Calculated properties

A vacancy of In in InGaZnO4 [P2/m] (Ga and Zn ordered in rows, charge 0, spin 1/2, on the In site with 6 O at a mean 2.19 Å, about C1 symmetry, nucleus: Ga with 4 O at 1.80 to 1.97 Å, 2.31 Å from the atom with the most spin) was studied in DD-PBE0 on HSE06 geometries (remark: the state is in doubt), where its ⁶⁹Ga quadrupole coupling constant equals 34.6 MHz and its spin density integrated over the atom's Voronoi cell equals -0.002 electrons. The reaction S(g) → S(surface) on S/Cu(110) with 8.4 S atoms nm⁻² adsorbed on the originally clean surface (0.72 nm^2 surface supercell) was studied in r2SCAN+rVV10 (remark: this method missed its lab check; a rebuilt layer, which a real surface needn't reach), where its integral reaction energy at this coverage, averaged from zero coverage equals -4.73 eV. Within r2SCAN on r2SCAN+rVV10 geometries, a free-standing (110) film of 6 cation layers cut from tetragonal (P42/nmc) ZrO2 (indexed on a 3.6 × 3.6 × 5.2 Å cell, at -1.5% biaxial strain, bare) (remark: not checked against measurements) is found to have a bulk energy change from the unstrained monoclinic (P21/c) phase to the parent crystal at the slab's strain of 109.1 meV per cation. Within r2SCAN+rVV10//rev-vdW-DF2, SiHCH₃(ads) → CH₃(ads) + SiH(ads) on Si-terminated t-MoSi₂(112) (remark: the same calculation in rev-vdW-DF2 missed its lab check) is found to have a forward activation barrier from the adsorbed reactant of 1.05 eV. Within HSE, OH on N's site in free-standing monolayer h-BN is found to have a most stable charge state for EF at midgap of 0.00 e and a sole stable charge state of 0.00 e. a pair of neutral Ge and La atoms in vacuum (pair energy minus the sum of the isolated-atom energies, lowest state found) was studied in scalar-relativistic CCSD(T) (remark: not checked against measurements), where its interaction energy ΔE_int at 1 Å equals 203.8 eV, its interaction energy ΔE_int at 1.1 Å equals 135.9 eV, its interaction energy ΔE_int at 1.2 Å equals 91.92 eV, its interaction energy ΔE_int at 1.3 Å equals 62.12 eV, its interaction energy ΔE_int at 1.4 Å equals 41.59 eV and its interaction energy ΔE_int at 1.8 Å equals 6.340 eV. Ga on Ge's site in diamond-cubic Ge [Fd-3m] was studied in r2SCAN with HSE06 band edges (remark: this method missed its lab check), where its highest stable charge state equals 0.00 e and its minimum stable charge q_min equals -1 e. Within B2GP-PLYP-D3(BJ)//ωB97X-D3(BJ), gaseous B(PH3)⁻ (triplet, anion of: (phosphine)boron) (remark: the singlet is spin-contaminated, so the true gap is probably about twice this) is found to have a triplet-to-singlet electronic energy change of 0.21 eV. The recoil ejection of Cl from the surface of pristine Si(100) in the p(2×2) buckled-dimer reconstruction after an uptake of 3.4 HCl nm⁻² (PKA: outermost Cl with 1 Cl–Si bond to the surface, direction: outward normal, cell: 1.18 nm², temperature: 0 K) was studied in HSE06 on r2SCAN geometries (remark: the same calculation in r2SCAN missed its lab check on differences between elements' cohesive energies), where its unrelaxed binding energy of Cl (cost of removal as a neutral atom, all atoms fixed) equals 4.13 eV. The reaction Ga* + 3 F* + 2 HCl(g) → Ga vacancy + GaFCl2(g) + 2 HF(g) at a top Ga atom (originally bonded to 5 F) on 5-coordinated surface site of GaF₃ (01-12) (2.01 nm^2 surface supercell) was studied in HSE06-D3(BJ)//r2SCAN+rVV10 (remark: r2SCAN+rVV10 missed its lab check on which materials etch), where its energy of the overall reaction per atom removed equals 3.31 eV. wurtzite AlN in which Be replaces 4.17% of the cations and O replaces 4.17% of the anions (stress-free, Al₄₆Be₂N₄₆O₂ SQS supercell, one configuration) was studied in HSE (remark: the same calculation in r2SCAN+rVV10 missed its lab check), where its electronic dielectric constant in the basal plane equals 4.07 and its electronic dielectric constant along [0001] equals 4.24. Within r2SCAN+rVV10, the reaction Si-O + HBr → Si-Br + H-O of one molecule with one Si-O bond in phosphosilicate glass with one P to eight Si (modelled as Si32P4O74) (at one 1.63 Å bond picked for a low transition state, with the attacked Si bonded to 4 O, and the leaving O to 2 Si at an angle of 127° to the bond, with the molecule beside it, before it reacts) (remark: the glass is a bond-switching model) is found to have a distance between the attacked Si and the leaving O of 1.63 Å, a separation between the Si under attack and the incoming molecule's Br of 4.02 Å, a distance between the Br of the molecule and the transferred H of 1.43 Å and a distance between the leaving O and the transferred H of 2.33 Å. Within rev-vdW-DF2, the adsorption system SiH₃OC(CH₃)(CHC(CH₃)(O)) on molybdenum (110) (remark: a lower, chelated state may have been missed; some starts fell apart, so it may be short-lived) is found to have an intra-adsorbate O–Si bond length of 1.69 Å and a maximum Si-H bond length within the adsorbate of 1.76 Å. Within r2SCAN+rVV10, OH on an otherwise clean Pd(111) surface (molecular adsorbate, areal density 0.95 nm⁻²) is found to have a minimum O-Pd distance between adsorbate O and surface Pd of 2.14 Å and a largest Δd(O-H) on adsorption of -0.010 Å. the decomposition of adsorbed Mo(NH₃)(CO)₅ to adsorbed Mo(NH₃)(CO)₄ and CO over the Mo/N-terminated (001) surface of β-Mo₂N was studied in optB88-vdW//rev-vdW-DF2 (remark: this method puts whole depositions too far uphill), where its reaction energy with each species adsorbed separately equals -0.96 eV. Within rev-vdW-DF2, Rh(CO)₂ on Rh(111) with 9.9 preadsorbed O atoms per nm² (cell cross-section 1.01 nm^2) (remark: the search may have missed a lower arrangement of the layer) is found to have a sum of net atomic Bader charges over the adsorbate of 0.67 e, a Δφ on adsorption of -0.69 eV and a highest harmonic vibrational frequency of the adsorbate of 2079 1/cm.